Calculated properties

gas-phase ion-pair formation e⁻ + TiEtCl3 → TiEtCl2⁺ + Cl⁻ + e⁻ by CCSD(T)//ωB97X-D3(BJ) (remark: not checked against measurements; some of this molecule's thresholds have a large triples correction) => E$_{th}$ (thermochemical, 0 K) 8.35 eV
dissociative electron ionisation of an isolated TeOCl molecule into TeO⁺, atomic chlorine and 2 outgoing electrons by CCSD(T)//ωB97X-D3(BJ) (remark: not checked against measurements) => E$_{th}$ (thermochemical, 0 K) 11.66 eV
dissociative electron ionisation of an isolated IrHF molecule into IrF⁺, atomic hydrogen and 2 outgoing electrons by CCSD(T)//ωB97X-D3(BJ) (remark: not checked against measurements; a ground state's spin is unsure) => E$_{th}$ (thermochemical, 0 K) 12.31 eV
gas-phase ion-pair formation e⁻ + Ru(Me-amd)(CO) → Ru(Me-amd)⁻ + CO⁺ + e⁻, Me-amd: N,N'-dimethylacetamidinato by B2GP-PLYP-D3(BJ)//ωB97X-D3(BJ) (remark: not checked against measurements) => E$_{th}$ (thermochemical, 0 K) 16.31 eV
gas-phase dissociative ionization e⁻ + Si(OMe) → Si + OCH3⁺ (rearranged) + 2 e⁻ by ωB97M-V//ωB97X-D3(BJ) (remark: not checked against measurements) => E$_{th}$ (thermochemical, 0 K) 11.71 eV
gas-phase dissociative electron attachment e⁻ + Ta(NtBu)(NH2)3 → Ta(NtBu)(NH2)2 + NH2⁻ by B2GP-PLYP-D3(BJ)//ωB97X-D3(BJ) (remark: not checked against measurements) => E$_{th}$ (thermochemical, 0 K) 3.82 eV
gas-phase dissociative electron attachment e⁻ + CoCl2(NCMe) → CoCl(NCMe) + Cl⁻, NCMe: acetonitrile by ωB97M-V//ωB97X-D3(BJ) (remark: not checked against measurements) => E$_{th}$ (thermochemical, 0 K) -0.11 eV
the gas-phase dissociative electron attachment e⁻ + SiCl2(OH)2 → SiCl2(OH) + OH⁻ by r2SCAN-D4//ωB97X-D3(BJ) (remark: not checked against measurements) => E$_{th}$ (thermochemical, 0 K) 3.79 eV